DFT-LDA gives Hf3Mo (space group Immm) an atomic volume of 19.0 Å3/atom.
GGA-PBEsol predicts that In3SbSe2 (space group I4/mmm) (+1.6% strain applied along the [110] axis) has a cell length a of 4.207 Å, a cell length c of 17.42 Å, a theoretical density of 6.727 g/cm³, a nearest-neighbor distance averaged over all atoms of 2.829 Å, a distance from indium to the closest atom in its first coordination shell of 2.772 Å and a longest center-to-vertex distance in the In coordination polyhedron of 3.005 Å.
r2SCAN meta-GGA gives LiTlZrF6 (space group P312) a calculated smallest direct gap of 6.096 eV.
PET-OMAD-S+D3(BJ) (machine-learned potential) predicts that cubic BaTiO3 (space group Pm-3m) has a maximum zone-centre vibrational frequency of the computational cell of 758.4 1/cm.
Stillinger-Weber (force field) gives CdZnSe2 (space group I-42d) an atomic volume of 25.1 Å3/atom.
r2SCAN meta-GGA gives Zn3Al (space group Cmmm) a formation energy of 0.03 eV atom⁻¹.
HSE12 gives PtPd (space group P-6m2) a N(E) within ~0.2 eV of EF of 1.098 states/eV per atom and a ⟨vF⟩ of 4.357 10⁵ m/s.
r²SCAN+rVV10 gives LaAlTa2O8 (space group Cmmm) a formation energy of -3.21 eV atom⁻¹.
PET-MAD-S 1.6 (machine-learned potential) gives CsRb2AuF4 (space group Imm2) a lowest zone-center optical phonon frequency (negative if imaginary) of -186.5 1/cm.
rVV10 gives ZrSnSeTe3 (space group P3m1) a formation energy of -0.42 eV atom⁻¹.
BEEF-vdW predicts that ZrTeHBr (space group R3m) (in the ZrTeHI lattice) (remark: without LO-TO splitting) has a highest-frequency Γ mode without LO–TO splitting of 892 1/cm.
rVV10 predicts that CsTcF6 (space group Fm-3m) has a N(E) within ~0.2 eV of EF of 2.082 states/eV per atom.
PET-MAD-S 1.6+D3(BJ) (machine-learned potential) predicts that ordered Mg0.5Hg0.25Zn0.25Se (space group I-42m) has a lowest zone-center optical phonon frequency (negative if imaginary) of 39.13 1/cm.
HISS+SOC gives In5AlAs2Sb4 (space group P3m1) (remark: doubtful: the gap is so narrow that the bands may be crossed or inverted) a calculated smallest direct gap of 0.097 eV.
GGA-PBEsol gives InS (space group Pnnm) (biaxially strained by -1.5% in the (010) plane) (remark: doubtful: it relaxed to a cell whose proportions differ from the given one's by over 8%) a ΔE vs. the undeformed cell of 1.993 meV/atom and an average of the two in-plane principal stresses (tension taken as positive) of -0.933 GPa.
GGA-PBEsol predicts that SrMoO4 (space group C2/c) (remark: doubtful: it relaxed to a cell whose proportions differ from the given one's by over 8%) has a formation energy of -2.54 eV atom⁻¹. When SrMoO4 (I41/a) is measured, the formation enthalpy is -371.3 kcal/mol (298 K).